Simulation summary

(ethylcyclopentadienyl)(pyrrolyl)ruthenium adsorbed on clean Co(0001) surface (0.84 nm² cell) was studied in r2SCAN+rVV10 (remark: crowded by its periodic images; the adsorbed molecule has a nearly broken bond), where its shortest distance from the molecule's Ru to the surface's Co equals 2.41 Å, its shortest distance from the molecule's N to the surface's Co equals 1.99 Å, its shortest distance from the molecule's C to the surface's Co equals 2.14 Å, its elongation of the molecule's most stretched Ru-C bond on adsorption equals 97 % and its net Bader charge of the adsorbed molecule equals -0.58 e.